First-principles data

PET-MAD-S 1.6 (machine-learned potential) run on PbGe3 (P3m1, No. 156), on the lattice of SnGe3 finished: lowest optical phonon at the zone centre (negative if imaginary) = 22.84 cm⁻¹